Crystal & System & Method & Remark & Result \\
\hline
first intermediate in the aqueous cleavage of the Si-O bond of Si(CH3)(OH)2-OSi(OH)3 (a cluster model of a low-k organosilicate) by HF with H3O⁺ & 3 further explicit waters, etchant at 1 mol/L, its parts already together, associative path; at this point: adduct & B3LYP-D4/C-PCM & - & Si-O distance (bond to the leaving group) 1.660 Å; Si-F distance (new bond) 1.717 Å; angle between the new bond and the bond to the leaving group 93 degrees \\
the reaction HCHO* → CH2* + O* on Si-terminated Mo5Si3(110) & - & r²SCAN+rVV10//rev-vdW-DF2 & not checked against measurements & reaction energy (each species adsorbed separately) -1.10 eV \\
tetragonal (P42/nmc) Hf0.5Zr0.5O2 with Ca on 3.12% of the cation sites and compensating vacancies on 1.56% of the O sites & clamped to the polar phase's (001) plane at 0% biaxial strain, in its own lowest orientation, one quasi-random Zr16Hf15CaO63 cell & r²SCAN+rVV10 & - & volume per cation site 33.60 Å³; mean in-plane stress (positive if tensile) 1.1 GPa \\
amorphous InGaZnO$_{4}$ (quenching rate = 3 K/ps) with one O atom replaced by Cl & nearest neighbors of the original O atom: Ga (1.85 Å), Zn (1.96 Å), In (2.16 Å), In (2.38 Å) & DD-PBE0 & a learned potential made the glass; not checked against measurements; one site in one model & transition level below conduction band (+1/-1) -0.35 eV \\